Simulation summary

third intermediate in the aqueous cleavage of the Si-O bond of SiF3-OSiH3 (a cluster model of SiO2) by acid hydrolysis with H3O⁺, 3 further explicit waters, etchant at 1 mol/L, associative path; at this point: adduct by B3LYP-D4/C-PCM → Si-O bond distance (bond to the leaving group) 1.838 Å
monoclinic HfO$_2$, (H$_{\mathrm{i}}$–C$_{\mathrm{O}}$) defect complex, charge state +1, 3-fold coordinated O site, C1 symmetry by r²SCAN → H-C bond distance at the defect site 1.086 Å, total spin magnetic moment 0 μ_B
Σ37 (743)[-111] symmetric tilt grain boundary in bcc Nb by r²SCAN (remark: may depend on the cell's size) → largest interstitial void radius, measured to the nearest nucleus 2.01 Å
loss of SiH$_3$ from Ge(SiH$_3$)$_3$ to give Ge(SiH$_3$)$_2$ in the gas phase by PBE0-D3(BJ)//ωB97X-D3(BJ) (remark: not checked against measurements) → BDE(0 K) 2.41 eV
amorphous SiO2 with 4.1 OH per nm², reaction Ru(tmm)(CO)3 → Ru(tmm)(CO)2* + CO (Ru(tmm)(CO)3 = tricarbonyl(trimethylenemethane)ruthenium) at a full inhibitor layer of trimethoxy(propyl)silane (bound by Si(nPr)(OMe)3 + H* → SiC5H13O2* + CH4O; 2.8 per nm²), 1.45 nm² cell, gas at 10 Pa by transition-state theory on ωB97M-V//r²SCAN+rVV10 (remark: not checked against measurements; a structure isn't fully relaxed; from a constrained structure, not a true saddle; one patch of a glass that a learned potential made; the final products' energy is unknown; the slab has a lower form; with estimated vibrations) → log10 of the net rate per site in s⁻¹ at 150 °C, ignoring competing reactions -72.0, log10 of the net rate per site in s⁻¹ at 250 °C, ignoring competing reactions -58.6, log10 of the net rate per site in s⁻¹ at 350 °C, ignoring competing reactions -49.4
the gas-phase dissociation SnMe3(OAc) → SnMe3 + OAc by B2GP-PLYP-D3(BJ)//ωB97X-D3(BJ) (remark: not checked against measurements) → BDE(0 K) 4.15 eV
C15 LaPt$_2$, r²SCAN geometry by LAK + Boltzmann transport with a constant mean free path (remark: not checked against measurements) → orbital contribution to the transverse MR ratio (3-axis avg., B·λ = 100 T·nm) 1.6 %, orbital contribution to the transverse MR ratio (3-axis avg., B·λ = 1000 T·nm) 60 %, longitudinal orbital magnetoresistance Δρ/ρ at Bℓ = 100 T nm, averaged over three axes 0.61 %, longitudinal orbital magnetoresistance Δρ/ρ at Bℓ = 1000 T nm, averaged over three axes 13 %
RhSi (space group Pnma) by HSE06 (remark: not checked against measurements) → a-axis ρ₀λ figure of merit in the constant-mean-free-path approximation 131 ×10⁻¹⁶ Ω m², (ρ₀λ)_b, constant mean free path 19.8 ×10⁻¹⁶ Ω m², ρλ along the c axis at constant λ 31.0 ×10⁻¹⁶ Ω m², direction-averaged ρ₀λ product (constant mean free path approximation) 33.2 ×10⁻¹⁶ Ω m²
the gas-phase ion-pair formation e⁻ + Rh(EtCp) → Rh⁺ + EtCp⁻ + e⁻ by r²SCAN-D4//ωB97X-D3(BJ) (remark: not checked against measurements; an atom's spin-orbit lowering may be too small) → 0 K thermochemical threshold energy 9.18 eV
reaction Ti(N(CH3)2)Cl2* → Ti(N(CH3)2)Cl* + Cl* on Al-terminated γ-TiAl(110) by optB88-vdW//rev-vdW-DF2 (remark: the same calculation in rev-vdW-DF2 missed its lab check) → activation energy (E$_a$) relative to the adsorbed reactant state 0.49 eV
cubic molybdenum rhenium carbide Mo$_3$Re$_2$C (space group P4$_1$32), r²SCAN geometry by PBEsol → ρ₀ × λ, isotropic constant electron mean free path 19.2 ×10⁻¹⁶ Ω m²
monoclinic Hf$_{0.5}$Zr$_{0.5}$O$_2$, space group P21/c, with Ce substituted on 6.25% of the cation sublattice, on a (001) polar-phase template at +2% epitaxial strain, in its own energetically favored orientation, one Hf$_{15}$Zr$_{15}$Ce$_2$O$_{64}$ quasirandom configuration by r²SCAN+rVV10 → cell angle beta 99.4 deg, crystal volume per cation-sublattice site 35.37 Å³, half the trace of the in-plane stress tensor (tensile positive) 0.0 GPa
CH$_3$CCHCCH$_2$ adsorbed on the Al/Ni-terminated NiAl(110) surface by RPBE//rev-vdW-DF2 (remark: the same calculation in rev-vdW-DF2 missed its lab check) → ΔE$_{form}$ (ref. CH$_4$(g) and H$_2$(g)) 7.14 eV
clean Si(001)-(2×1) with rebonded SB steps, reaction SiHCl(g) → SiHCl* (addition to dangling bonds; the Si atom bridges the two sites) at the two atoms of the upper terrace's last dimer (bare Si and bare Si), surface cell area 4.73 nm² by HSE06-D3(BJ)//r²SCAN+rVV10 (remark: not checked against measurements; the steps were kept buckled, though a level form with spins is lower in some methods) → reaction energy ΔE, separated reactants → product -3.23 eV
rhombohedral aluminum oxide Al$_2$O$_3$ (space group R$\bar{3}$c), corundum lattice, sheared along [1$\bar{1}$00] on the (11$\bar{2}$0) plane, remaining stresses kept at zero by r²SCAN (remark: not checked against measurements; approximate; only a few wavevectors were tested) → σ$_{true}$ at first loss of stability (elastic instability) 20.4 GPa, critical engineering shear strain γ$_c$ for the first lattice instability 17.1 %
InGaZnO4 (space group P2/m), Ag on Ga's site, Ga and Zn ordered in rows, charge -1, spin 1/2, about Cs symmetry, nucleus: Zn with 5 O at 2.00 to 2.13 Å, 3.12 Å from the atom with the most spin, mean of 2 alike by r²SCAN on HSE06 geometries (remark: the isotropic part lacks core polarization) → a$_{iso}$(⁶⁷Zn) -5.51 MHz, axial hyperfine parameter b(⁶⁷Zn) (where A∥ = a + 2b) 0.17 MHz
amorphous Ga2O3, O atom (bonded to 3 Ga; 2.72 Å from the defect) at an O vacancy (charge 0; the missing O was bonded to 3 Ga; nearest metals Ga at 1.1 Å, Ga at 1.7 Å, Ga at 2.6 Å, Ga at 3.1 Å and Ga at 3.5 Å) by LAK on r²SCAN geometries (remark: such values missed their lab check; a learned potential made the glass) → NQCC C_Q for ¹⁷O 6.20 MHz
reaction Ru(PhEt)(chd)* → Ru(PhEt)* + chd* on Ru(0001) precovered with 5.0 O per nm², 1.59 nm² cell, PhEt: ethylbenzene, chd: 1,3-cyclohexadiene by optB88-vdW//rev-vdW-DF2 (remark: the same calculation in rev-vdW-DF2 missed its lab check on clean surfaces' barriers; DFT didn't follow the whole path) → activation energy (E$_a$) relative to the adsorbed reactant state 3.74 eV, TS energy vs. gas-phase reactant 1.98 eV
gaseous Si(vinyl)Cl, name: chloro(vinyl)silicon by binary-encounter-Bethe (BEB) theory on Hartree-Fock orbitals with an ωB97M-V threshold (remark: not checked against measurements) → total electron-impact ionization cross section at 10 eV 0.248 Å², total electron-impact ionization cross section at 12 eV 0.844 Å², total electron-impact ionization cross section at 15 eV 2.32 Å², total electron-impact ionization cross section at 20 eV 4.93 Å², total electron-impact ionization cross section at 30 eV 8.44 Å², total electron-impact ionization cross section at 50 eV 11.0 Å²
gas-phase dissociation Sn(OH)(OiPr) → Sn(OH) + OiPr by ωB97M-V//ωB97X-D3(BJ) (remark: not checked against measurements) → BDE(0 K) 3.56 eV
rock-salt MgO, (111) film clamped to the lattice of TiN, space group R-3m, pseudocubic axes a ≤ b ≤ c by LDA (remark: the same calculation in r2SCAN+rVV10 missed its lab check; functionals give different space groups; r2SCAN+rVV10 missed a lab check of how strain shifts anatase's soft mode) → frequency of the a-polarised soft phonon 409 cm-1, soft-mode frequency along the b axis 409 cm-1, soft-mode frequency along the c axis 409 cm-1, soft-mode share of the a-axis lattice permittivity 0.33, fractional soft-mode contribution to ε$_{ion}$ along b 0.33, relative contribution of the soft mode to the lattice dielectric constant along c 0.33
the reaction Ru(CH3C(CH2)CH3)Cl(CO)3* → RuCl(CO)3* + CH3C(CH2)CH3* on Al-terminated RuAl(100) by optB88-vdW//rev-vdW-DF2 (remark: the same calculation in rev-vdW-DF2 missed its lab check; only an estimate, as no saddle converged) → activation energy (E$_a$) relative to the adsorbed reactant state 0.27 eV
hexagonal hafnium beryllium silicide HfBeSi (space group P6$_3$/mmc), r²SCAN geometry by r²SCAN + Boltzmann transport with a constant relaxation time (remark: this method missed its lab check on Hall coefficients for a constant mean free path; a component's sign depends on the scattering that is assumed) → low-field Hall coefficient R$_0$ for H ∥ a at T = 295 K -0.493 ×10⁻¹⁰ m³/C, R$_H$ (ordinary, B → 0, B ∥ c, T = 295 K, negative if electron-like) -26.1 ×10⁻¹⁰ m³/C, direction-averaged ordinary low-field Hall coefficient R$_H$ at 295 K (negative for electrons) -9.01 ×10⁻¹⁰ m³/C
tetragonal Cu-Al compound CuAl$_2$ (space group I4/mcm), point defect Ir$_{\mathrm{Cu}}$ by r²SCAN + defect scattering theory (remark: not checked against measurements) → orientationally averaged specific residual resistivity (dilute limit) 5.17 μΩ cm per at.%, dρ_0,a/dc (c → 0) 5.16 μΩ cm per at.%, Δρ$_0$,c per at.% in the dilute limit 5.19 μΩ cm per at.%